Computed values

beta-silicon nitride, defect pair of a P dopant on a Si site and a C dopant on a Si site, charge -3, C1 symmetry by DFT (r2SCAN) (remark: the defect has a further local mode, which wasn't calculated; further local modes may be missing) => minimum P-N bond distance at the defect site 1.527 Å, mean C–N distance (defect C to 2 N neighbours) 1.519 Å, total magnetic moment (spin contribution) 0 Bohr magnetons